Computed values

formula; symmetry; method; remark; calculated band gap [eV]
Mg2NiS3O; Amm2; DFT-HSE06; doubtful; 0.38